First-principles data

Crystal; Space group; System; Theory; Remark; Result
zinc blende gallium monophosphide; F-43m; Sn substitutional on P, charge +1, spin 1, about C3v symmetry, nucleus: P with 4 Ga at 2.32 to 2.37 Å, 3.99 Å from the atom with the most spin, mean of 3 alike; r²SCAN on HSE06 geometries; the ground state is unsure; net spin on the atom (in its Voronoi cell) 0.025 electrons
4H-SiC; P63mc; Ru on Si's site, 4H polytype, charge -1, spin 1/2, on the hexagonal site of Si, about Cs symmetry, nucleus: Ru with 4 C at 2.00 to 2.07 Å, part of the defect and with the most spin; DD-PBE0 on HSE06 geometries; -; net spin on the atom (in its Voronoi cell) 0.422 electrons
diamond cubic Si; Fd-3m; W on Si's site, charge -1, spin 1/2, about D2d symmetry, nucleus: W with 4 Si at 2.41 Å, part of the defect and with the most spin; HSE06 hybrid DFT; -; "net spin on the atom (in its Voronoi cell) 0.893 electrons; net s spin on the atom (in its PAW sphere) 0.069 electrons; net p spin on the atom (in its PAW sphere) -0.001 electrons; net d spin on the atom (in its PAW sphere) 0.695 electrons"
monoclinic HfO2; P21/c; Ca on Hf's site next to interstitial Cu, charge 0, spin 1/2, about C1 symmetry, nucleus: Hf with 7 O at 2.05 to 2.22 Å and 1 Cu at 2.58 Å, 2.58 Å from the atom with the most spin; HSE06 hybrid DFT; -; "net spin on the atom (in its Voronoi cell) -0.005 electrons; net d spin on the atom (in its PAW sphere) -0.004 electrons"
A-lanthanum sesquioxide; -; vanadium substitutional on La, charge +1, spin 1/2, about Cs symmetry, nucleus: La with 7 O at 2.33 to 2.72 Å, 3.4 Å from the atom with the most spin, mean of 2 alike; DD-PBE0 on HSE06 geometries; -; net spin on the atom (in its Voronoi cell) 0.000 electrons